Computed values

LaCaNaH$_6$ (space group P3)
functional: vdW-DF
E$_f$: -0.61 eV per atom

LaPdSiN (space group P4/nmm)
functional: optB88-vdW
E$_f$: -1.22 eV per atom

CaSrCs$_2$I$_6$ (space group Fm$\bar{3}$m)
functional: PET-MAD-S 1.6 (machine-learned potential)
E$_f$: -2.01 eV per atom

Ti2NbAlC2 (space group P3m1)
functional: rMS-RPBEl
remark: doubtful: it includes the strain energy of another functional's geometry
E$_f$: -0.78 eV per atom

ScYCTe (space group P$\bar{6}$m2)
functional: DFT-HSE06
E$_f$: -1.04 eV per atom

W3N2 (space group R-3m)
functional: MACE-MPA-0 (machine-learned potential)
remark: doubtful: it relaxed to a cell whose proportions differ from the given one's by over 8%
E$_f$: -0.05 eV per atom

Ga$_2$Cu$_2$S$_3$Te (space group P3m1)
functional: r2SCAN+D3(BJ)
E$_f$: -0.33 eV per atom

HfAgGe (space group P-6m2)
functional: DFT-HSE06
remark: doubtful: it includes the strain energy of another functional's geometry
E$_f$: -0.19 eV per atom

NbNaCs$_2$Se$_4$ (space group I$\bar{4}$2m)
functional: MS1
E$_f$: -1.15 eV per atom

FrMnBr2Cl (space group Cmcm)
functional: DFT-HSE06
remark: not the ground state
E$_f$: -1.71 eV per atom

Au$_2$RhBa (space group R$\bar{3}$m)
functional: DFT-HSE06
E$_f$: -0.36 eV per atom

GaPt$_2$Mg (space group I4/mmm)
functional: PET-OMat-S (machine-learned potential)
E$_f$: -0.74 eV per atom

WNbO$_4$ (space group Cmmm)
functional: DFT-HSE06
remark: doubtful: it includes the strain energy of another functional's geometry
E$_f$: -2.15 eV per atom

AgInSe2 (space group Pmn21)
functional: MS0
E$_f$: -0.35 eV per atom
experiment: AgInSe2 (I-42d): formation enthalpy = -241.8 kJ/mol, or -0.6265 eV/atom

Cu$_4$NiTa (space group F$\bar{4}$3m)
functional: MACE-MPA-0 (machine-learned potential)
E$_f$: 0.03 eV per atom

ScBC (space group P6$_3$/mmc)
functional: DFT-HSE06
remark: doubtful: it includes the strain energy of another functional's geometry
E$_f$: -0.67 eV per atom

Rh$_4$SiP (space group R$\bar{3}$m)
functional: DFT-HSE06
E$_f$: -0.97 eV per atom

AlInAu$_2$S$_2$Se$_2$ (space group P1)
functional: TM
E$_f$: -0.40 eV per atom

RhTi$_5$ (space group P4/mmm)
functional: PET-OMAD-S (machine-learned potential)
E$_f$: -0.27 eV per atom

Bi$_4$CdSb$_4$Se (space group R3m)
functional: DFT-HSE06
E$_f$: -0.05 eV per atom

InAgSe$_2$O$_8$ (space group C2/m)
functional: BLYP
remark: doubtful: it includes the strain energy of another functional's geometry
E$_f$: -0.33 eV per atom

CuZrGe (space group P4/nmm)
functional: BLYP
remark: doubtful: it includes the strain energy of another functional's geometry
E$_f$: -0.43 eV per atom

Zr$_2$MoC$_3$ (space group P3m1)
functional: OFR2
E$_f$: -0.14 eV per atom

CaHfGa (space group P4/nmm)
functional: vdW-DF3-opt2
E$_f$: -0.28 eV per atom

ZnCd$_4$S$_3$Se$_2$ (space group R3m)
functional: DFT-PBEsol
E$_f$: -0.63 eV per atom

HgLiCsF$_6$ (space group P312)
functional: DFT-HSE06
E$_f$: -1.69 eV per atom

CdHg2ZnTe4 (space group Pm)
functional: r2SCAN+SOC
remark: doubtful: it includes the strain energy of another functional's geometry
E$_f$: -0.37 eV per atom

LiBC4P4 (space group P-43m)
functional: DFT-HSE06
E$_f$: 0.84 eV per atom

Pd$_3$MnO$_6$ (space group Cmmm)
functional: mBEEF
remark: doubtful: it includes the strain energy of another functional's geometry
E$_f$: -1.00 eV per atom

Ni$_8$PtPd (space group P4/m)
functional: AM05
remark: doubtful: it includes the strain energy of another functional's geometry
E$_f$: 0.01 eV per atom

LaGaIn2O6 (space group R-3)
functional: r2SCAN+rVV10
remark: doubtful: it includes the strain energy of another functional's geometry
E$_f$: -2.37 eV per atom

Pd$_4$Ag$_4$Ge (space group I4/mmm)
functional: DFT-HSE06
E$_f$: -0.16 eV per atom